formula	space group	theory	remark	ΔE_mix vs. Fd3̄m Cr₂Ru and Fd3̄m Mo₂Ru [meV per atom]
RuMoCr	Imma, orthorhombic	WC	doubtful: it includes the strain energy of another functional's geometry	30.62